First-principles data

compound & symmetry & system & method & remark & result \\
\hline
tetragonal HfO₂ in P42/nmc with Ta at 12.5% of the cation sites and cation vacancies at 3.12% of the cation sites for charge neutrality & - & stress-free, one quasi-random Hf27Ta4O64 cell & r2SCAN+rVV10 & the tetragonal cell is distorted, and is tetragonal only on average & mean Bader charge of Ta 3.04 e; mean Bader charge of Hf 2.74 e; mean Bader charge of O -1.34 e \\
tetragonal P42/nmc ZrO₂ with Ta substituting 3.12% of the cation sites and N substituting 1.56% of the anion sites & - & stress-free, one quasi-random Zr31TaO63N cell & r2SCAN+rVV10 & - & mean Bader charge of Ta 2.89 e; mean Bader charge of Zr 2.70 e; mean Bader charge of O -1.35 e; mean Bader charge of N -1.62 e \\
polar orthorhombic (Pca21) ZrO2 with Sr on 3.12% of the cation sites and Ta on 6.25% of the cation sites & - & stress-free, one quasi-random Zr29Ta2SrO64 cell & r2SCAN+rVV10 & - & mean Bader charge of Ta 3.04 e; mean Bader charge of Zr 2.69 e; mean Bader charge of Sr 1.59 e; mean Bader charge of O -1.34 e \\
tantalum carbide & Fm-3m, no. 225 & - & r²SCAN & - & mean Bader charge of Ta 1.94 e; mean Bader charge of C -1.94 e \\
tantalum disilicide & P6₂22, no. 180 & - & r²SCAN & - & mean Bader charge of Ta 0.93 e; mean Bader charge of Si -0.47 e \\